Q: What does r2SCAN meta-GGA give for Al4CdB7 (P-3m1)?
A: The surface area fraction of the dominant form on the equilibrium crystal shape is 68 %, the particle flatness (Wulff model) is 4.99 and the degree of elongation of the equilibrium particle shape is 1.

Task: estimate the r2SCAN meta-GGA result for Ir2SnBa3O9 (P63/mmc).
Answer: shear elastic modulus 60 GPa and modulus of elasticity in tension 159 GPa

Task: estimate the HSE06 hybrid DFT result for Y4Si2O7S3 (I41/amd).
Answer: calculated Eg^dir 3.53 eV
Experiment gives it a band gap of 3.6 eV (approximate).

Task: estimate the r2SCAN meta-GGA result for BeFe10Si6 (P-31m).
Answer: magnetization M 1.04 Bohr magnetons per atom